Compound & Case & Functional & Remark & Result \\
\hline
thermal ALD of CoSi on Co/Si-terminated CoSi(100) from Co(CH2CHCH2)(CO)3, then SiH3Cl & doses: 10 Pa for 2 s then 100 Pa for 10 s, with 5 s purges & a mean-field microkinetic model on rev-vdW-DF2 (worse than guessing on published processes) & this model missed its lab check; growth from the precursor alone may be false; the model has no sink for the precursor's carbon, so any that stays limits growth; no growth of CoSi, with solid C favoured; that may be false, as this functional puts deposition too far uphill; not yet steady & net Co growth per cycle (100 °C) 0.0090 atoms/nm²; net Si growth per cycle (100 °C) 0.00 atoms/nm² \\
thermal ALD of CoSi2 on Si-terminated CoSi2(111) from Co(EtCp)2, then SiH3Cl & doses: 10 Pa for 2 s then 100 Pa for 10 s, with 5 s purges & a mean-field microkinetic model on RPBE//rev-vdW-DF2 (worse than guessing on published processes) & this model missed its lab check; growth from the precursor alone may be false; the model has no sink for the precursor's carbon, so any that stays limits growth; no growth of CoSi2; that may be false, as this functional puts deposition too far uphill; not yet steady & net Co growth per cycle (300 °C) 0.00 atoms/nm²; net Si growth per cycle (300 °C) 0.029 atoms/nm² \\
thermal ALD of Co on Co(0001) from CoCl2, then CH3OH & doses: 10 Pa for 2 s then 100 Pa for 10 s, with 5 s purges & a mean-field microkinetic model on rev-vdW-DF2 (worse than guessing on published processes) & this model missed its lab check; growth may be false or begin too cold, as the functionals may put it too far downhill; may miss an oxide, with no Hubbard U; no growth of Co; that may be false, as this functional puts deposition too far uphill; growth may be false, as a reactant would probably just condense & net Co growth per cycle (100 °C) 0.00 atoms/nm² \\